DFT results

[LDA] Mo2RhNiAl4 in R-3m, #166, at 12 GPa: computed energy band gap = 0.00 eV
[HSE06@PBE] ordered Ge0.25Si0.75O2 in C2, #5, -0.8% uniaxial strain along [100]: computed energy band gap = 6.56 eV